Li₅RhIr₄ in P-6m2, no. 187 / r2SCAN+rVV10 / spin polarisation of the current, negative for the minority spin: 4 % / root-mean-square Fermi velocity: 6.69 10⁵ m/s / lowest plasma frequency of any direction: 0.10 eV / resistivity times mean free path: 8.0 10⁻¹⁶ Ω m² / resistivity times mean free path, along the best axis: 5.4 10⁻¹⁶ Ω m² / highest plasma frequency of any direction: 8.78 eV
ScTi₃B₆ in Amm2, no. 38 / r2SCAN meta-GGA / density: 4.30 g/cm³ / energy above competing phases: 63 meV/atom / cohesive energy: 6.46 eV/atom / states at Fermi level: 0.33 per eV per atom
cadmoselite (cadmium selenide) / r2SCAN meta-GGA / electron-phonon coupling λ with 0.1 electrons per atom in r2SCAN: 0.74 / logarithmic mean energy of the phonons that couple with 0.1 electrons per atom in r2SCAN: 5.1 meV / superconducting temperature by anisotropic theory with 0.1 electrons per atom in r2SCAN: 2.0 K / superconducting temperature with 0.1 electrons per atom in r2SCAN: 2.0 K
OsS₂ (osmium disulfide) in Pa-3, no. 205, temperature: 300 / Boltzmann equation in PET-MAD, on a structure that the potential relaxed and DFT didn't / mean lattice thermal conductivity at 300 K by the Boltzmann equation in a learned potential: 31.65 W/(m K) / lattice thermal conductivity in its best direction at 300 K by the Boltzmann equation in a learned potential: 31.65 W/(m K) / lattice thermal conductivity in its worst direction at 300 K by the Boltzmann equation in a learned potential: 31.65 W/(m K) / ratio of the best direction's lattice thermal conductivity to the worst's at 300 K by the Boltzmann equation in a learned potential: 1.00 / mean lattice thermal conductivity with one isotope of each element at 300 K by the Boltzmann equation in a learned potential: 33.17 W/(m K) / mean width of the phonons, as a share of their frequency, at 300 K by the Boltzmann equation in a learned potential: 0.51 %
TiO₂ (titanium dioxide) in C2/m, no. 12, (20-1) surface / r2SCAN meta-GGA / surface energy: 0.28 J/m² [measured: TiO2 (rutile, P42/mnm): mean surface energy = 2.2 J/m² (surface enthalpy)]
Bi₂Zn₃O₆ in I-43m, no. 217, gap: G0W0 / the Bethe-Salpeter equation (on r2SCAN's bands) / binding energy of the lowest singlet exciton by the Bethe-Salpeter equation: 0.336 eV / separation of the first bright exciton from the lowest singlet: 111 meV / separation of the lowest singlet from the first that isn't dark: 111 meV / total oscillator strength of the first bright exciton: 1.87 per nm³ / best-polarised oscillator strength of the first bright exciton: 1.9 per nm³
CuNb2O6 in I222 / r2SCAN+U / density: 5.36 g/cm³ [measured: CuNb2O6 (phase not stated): density = 5.6 g/cm³]
Re₆OsIr in P-6m2, no. 187, (10-10) surface / r2SCAN meta-GGA / surface energy: 3.09 J/m²
Sn₄Sb in C2/m, no. 12 / r2SCAN meta-GGA / root-mean-square Fermi velocity: 11.84 10⁵ m/s / plasma frequency along a: 8.41 eV / plasma frequency along b: 7.90 eV / plasma frequency along c: 8.23 eV
Pb₂HfTiO₆ in R3, no. 146 / r2SCAN meta-GGA / net magnetic moment: 0.00 μB per atom
KMn₂FeO₆ in Cmcm, no. 63, (001) surface / r2SCAN+U (remark: may be polar) / surface energy: 0.93 J/m²
LiMoOCl₂F₃ in P-1, no. 2 / rev-vdW-DF2 / density: 2.90 g/cm³
HgGaAlSiAs₄ in P-42₁m, no. 113 / HSE06 hybrid DFT / calculated least direct gap: 1.47 eV / calculated band gap with spin-orbit coupling: 1.36 eV
BiBO₃ (bismuth orthoborate) in R-3c, no. 167 / r2SCAN meta-GGA / formation energy: -1.97 eV per atom
cinnabar-type mercury selenide in P3₂21, no. 154 / r2SCAN+rVV10 / formation energy: -0.25 eV per atom [measured: HgSe (F-43m): formation enthalpy = -59.5 kJ/mol (298 K)]
Ca₅V₃O₁₃ in P6₃/m, no. 176 / r2SCAN meta-GGA / formation energy: -3.02 eV per atom